Calculated properties

θ-Al2O3 (C2/m), Si on Al's site next to Si on Al's site, charge -1, spin 1/2, on the Al site with 4 O at a mean 1.77 Å and the Al site with 6 O at a mean 1.93 Å, about Cs symmetry, nucleus: Al with 4 O at 1.77 to 1.82 Å, 2.72 Å from the atom with the most spin, mean of 2 alike
functional: DD-PBE0 on HSE06 geometries
remark: this charge is never the stable one
²⁷Al CQ: -3.07 MHz
local spin population from Voronoi analysis: 0.152 electrons